With r2SCAN, we obtain for BaCu2GeSeS3 (P1) an electron density of states mass of 0.46 m_e, an effective density of conduction states at 300 K of 8e+18 per cm³, a distance to the next conduction band of 1.71 eV, a hole mass of 0.70 m_e, a hole density of states mass of 0.72 m_e and an effective density of valence states at 300 K of 1.5e+19 per cm³.